{"compound": "sulvanite NbCu3S4", "method": "DFT (r2SCAN)", "lowest optical phonon at the zone centre (negative if imaginary) [cm⁻¹]": 76.88}
{"compound": "tetragonal AsF5", "space_group": "I4/m", "method": "PBE+D3(BJ)", "lowest optical phonon at the zone centre (negative if imaginary) [cm⁻¹]": -110.8, "mean electronic relative permittivity": 2.156}
{"compound": "orthorhombic Ta2O5", "space_group": "Pmmn", "method": "DFT (PBEsol)", "lowest optical phonon at the zone centre (negative if imaginary) [cm⁻¹]": 23.19}
{"compound": "tetragonal RuNb", "space_group": "P4/mmm", "system": "6 GPa", "method": "DFT (PBE)", "lowest optical phonon at the zone centre (negative if imaginary) [cm⁻¹]": 141.0}
{"compound": "rhombohedral SnGeN2", "space_group": "R3m", "method": "PET-OMat-S (machine-learned potential)", "lowest optical phonon at the zone centre (negative if imaginary) [cm⁻¹]": 87.09}
{"compound": "Ga3LuO6", "space_group": "Cm", "method": "MACE-MPA-0 (machine-learned potential)", "lowest optical phonon at the zone centre (negative if imaginary) [cm⁻¹]": 69.05}
{"compound": "cubic AuNi2Ti", "space_group": "Fm-3m", "method": "MACE-MPA-0 (machine-learned potential)", "lowest optical phonon at the zone centre (negative if imaginary) [cm⁻¹]": 140.8}
{"compound": "trigonal MoHfN2", "space_group": "P-3m1", "method": "DFT (PBEsol)", "lowest optical phonon at the zone centre (negative if imaginary) [cm⁻¹]": 157.1}